Simulation summary

r2SCAN+rVV10 gives BaLa2O2 (I4/mmm) an atomic volume of 33 Å³/atom. r2SCAN+rVV10 gives 2H-gallium antimonide an atomic volume of 28 Å³/atom.